Computed values

* Fe-Ga-Al compound FeGa2Al6 (space group P-62m): DFT-LDA N(E) within ~0.2 eV of E_F 0.331 states/eV per atom, electron spin polarization in an energy window around E_F 3.04 %, maximum spin magnetic moment on a single atom 0.275 μ_B
* rhombohedral potassium metaniobate, radium substituting for potassium, 1 in every 7 substituted: DFT (PBEsol) computed largest eigenvalue gap in the neighborhood of the Fermi level 1.671 eV, computed HOMO-LUMO gap 0.000 eV